## Be-doped, O-deficient tetragonal ZrO₂ (P42/nmc) with Be on 3.12% of cation sites and compensating vacancies on 1.56% of O sites, 0% biaxial strain relative to the polar phase's (111) plane, lowest-energy orientation for this phase, one Zr₃₁BeO₆₃ SQS cell
r²SCAN+rVV10 results
mean Born charge of beryllium: 2.04 e
mean Born charge of zirconium: 5.39 e
mean Born charge of oxygen: -2.68 e